Computed values

Formula & Case & Method & Remark & Harmonic O-H stretch wavenumber [cm-1] & O-H bond length [Å] & Bader charge of H [e] \\
\hline
H_i defect in amorphous In-W oxide, cation ratio In:W = 5:1 & -1 charge, hydroxyl H on an O linked to In at 2.15, 2.22, 2.25 Å, next O at 2.06 Å from H & DFT-r2SCAN & a learned potential made the glass; this method's wavenumbers just missed their lab check & 3582 & 0.975 & 0.61 \\